According to mBEEF, Hg₆S₂SeTe₃ in Pmmm has a density of states within about 0.4 eV of the Fermi level of 0.448 states/eV per atom.
At the r2SCAN level, ordered In₀.₈Ga₀.₂Sb in R3̄m shows a lattice constant a of 4.261 Å, a lattice constant c of 52.09 Å, a density of 6.921 g/cm³, a mean distance to the nearest neighbour of 2.987 Å, a shortest distance from Sb to its first shell of neighbours of 2.896 Å and a longest distance from Sb to its first shell of neighbours of 3.068 Å.
At the HSE06+BSE level, aluminium nitride in Fm3̄m (uniaxial ε_[001] = +1.5%, ε⊥ = 0) shows a refractive index at 589 nm with excitons of 2.379. In experiments on unstrained AlN (wurtzite, P63mc), the refractive index is 2.15 (300 K, infrared).
At the r2SCAN level, Ba₅Si in P4/mmm shows a bulk modulus of 12 GPa.
According to PBEsol, ordered Ga₁.₂₅Al₀.₇₅NP in R3m has a volume of 15.4 Å³ per atom.
At the PET-OMat-S (machine-learned potential) level, TaNb₅P₆ in Amm2 shows a lowest optical phonon at the zone centre (negative if imaginary) of 109.3 cm⁻¹.
According to rev-vdW-DF2, W₂Se₃I₂Br₂ in P1 has a volume of 29.9 Å³ per atom.
At the HSE06 level, Cr₅Al₂CN₂ in R3̄m (in the Ti₅Al₂CN₂ lattice) shows a net magnetic moment of 1.50 μB per atom.